Simulation summary

r2SCAN meta-GGA run on CuC4N2H4Cl2, neutral Cl vacancy defect (VCl) in a sheet, 26-atom supercell finished: cell spin magnetic moment = 1 Bohr magnetons, highest spin moment of any atom = 0.355 Bohr magnetons